Simulation summary

diamond cubic silicon (Fd3̄m), substitutional rhodium, charge 0, spin 1/2, about C3v symmetry, nucleus: Si with 1 Rh at 2.34 Å and 3 Si at 2.34 Å, with the most spin by PBEsol on HSE06 geometries (remark: sensitive to the k-mesh; the isotropic part lacks core polarization) → isotropic ²⁹Si hyperfine coupling a -36.9 MHz, axial ²⁹Si hyperfine coupling b (A∥ = a + 2b) -20.9 MHz